Computed values

MACE-MPA-0 (machine-learned potential) gives monoclinic SnGe6Pb (No. 6) (-1% isotropic strain within the (100) plane) an average volume per atom of 26.6 A^3/atom. PBEsol gives orthorhombic ordered Ge0.5Si0.5O2 (No. 65) (+0.8% [100] uniaxial strain) a me* of 0.34 m₀. PBE predicts that trigonal ordered WS1.5Se0.5 (No. 156) (+3% [11-20] uniaxial strain) (remark: doubtful: it includes the strain energy of another functional's geometry) has a strain energy per atom of 2.259 meV per atom. HSEsol gives AgCrS2 (P-3m1) (on the lattice of NaCrS2) a theoretical band gap Eg of 1.28 eV. PW91 predicts that HFeSe2 (Pnnm) (+2.4% biaxial strain in the (001) plane) has an average DOS within approximately ±0.2 eV of the Fermi level of 0.548 states/eV per atom, a spin polarization around the Fermi energy of -30.41 % and a maximum spin magnetic moment on a single atom of 1.044 μ_B. PBE predicts that a two-dimensional structure of CoCl2 (+4% uniaxial strain along the shortest lattice vector) has an ionization potential (IP) of 6.31 eV. MACE-MPA-0 (machine-learned potential) predicts that trigonal Sb2AlNP2 (No. 156) (remark: doubtful: it relaxed to a cell whose proportions differ from the given one's by over 8%) has a lowest Γ-point phonon frequency excluding acoustic modes (imaginary reported as negative) of 35.38 cm⁻¹. r2SCAN gives orthorhombic WTa3 (No. 65) a theoretical band gap Eg of 0.00 eV. HSE06@PBE predicts that monoclinic GeSiN2O (No. 4) (-1.5% isotropic strain within the (100) plane) has a theoretical band gap Eg of 5.30 eV. PBE gives monoclinic ZrGeO4 (No. 11) a me* of 1.26 m₀. PBEsol predicts that monoclinic GaIn2ScN4 (No. 8) (-1% isotropic strain within the (001) plane) has a distance from Sc to its farthest first-shell neighbor of 2.126 Å and a lattice strain perpendicular to the (001) planes of 0.969 %. PET-OMat-S (machine-learned potential) gives Y2Ni2SiTe (R3m) a lowest Γ-point phonon frequency excluding acoustic modes (imaginary reported as negative) of 99.12 cm⁻¹.